orthorhombic Zr3GeO8 [No. 47] by r2SCAN => ρ 5.442 g/cm³, average distance from each atom to its closest neighbor 2.021 Å, length of lattice vector a 3.171 Å, lattice parameter b 6.709 Å, lattice parameter c 6.803 Å, Zr-site bond length averaged over the 6 nearest neighbours 2.087 Å
rhombohedral Pd2MgSr [No. 166] by r2SCAN => ρ 5.810 g/cm³, average distance from each atom to its closest neighbor 2.781 Å, length of lattice vector a 4.554 Å, lattice parameter c 15.51 Å, Pd-site bond length averaged over the 7 nearest neighbours 2.796 Å
monoclinic In2LaSbTe6 [No. 6] by r²SCAN+rVV10 => ρ 5.685 g/cm³, average distance from each atom to its closest neighbor 2.862 Å, length of lattice vector a 7.763 Å, lattice parameter b 4.454 Å, lattice parameter c 10.94 Å, conventional-cell β 104.1 deg
trigonal NbW4Ta [No. 164] by r2SCAN => ρ 16.97 g/cm³, average distance from each atom to its closest neighbor 2.768 Å, length of lattice vector a 4.527 Å, lattice parameter c 5.564 Å, Nb-site bond length averaged over the 8 nearest neighbours 2.780 Å